Simulation summary

[GGA-PBEsol] hexagonal SrAg2Ga3 in P6/mmm: enthalpy of formation = -0.3 eV atom⁻¹
[HSE06 hybrid DFT] Pt2NiSi3 in R3m: enthalpy of formation = -0.5 eV atom⁻¹
[BEEF-vdW] tetragonal V2FePt9 in P4/mmm: enthalpy of formation = -0.3 eV atom⁻¹
[DFT-LDA] tetragonal platinum monoboride in I4_1/amd (remark: doubtful: it includes the strain energy of another functional's geometry): enthalpy of formation = 0.1 eV atom⁻¹